DFT results

1. RhSbTe (space group P213, no. 198): r²SCAN crystal density 8.73 g/cm³, energy above the convex hull of competing phases -68 meV/atom, cohesive energy 3.97 eV/atom; vs lab value: RhSbTe (pyrite type): density = 8.96 g/cm³ (298 K, X-ray density)
2. LaYReRu3 (space group P-3m1, no. 164): GGA-PBE heat of formation -0.17 eV/atom
3. Zn2OF2 (space group P-3m1, no. 164), (0001)-oriented surface: r²SCAN+rVV10 surface energy γ 0.19 J/m²
4. K2SiH3Br (space group R3m, no. 160): GGA-PBE crystal density 1.84 g/cm³, energy above the convex hull of competing phases 16 meV/atom, cohesive energy 2.66 eV/atom